Computed values

Task: estimate the r²SCAN result for the -3.5%-strained Re(1 ML)/Ir(111) surface with adsorbed oxygen (remark: may be unconverged).
Answer: change in work function at 1/4 ML -0.05 eV

Q: What does r²SCAN give for an oxygen adlayer on Ta(110) (remark: may be unconverged)?
A: The change in work function at 1/4 ML is -0.32 eV.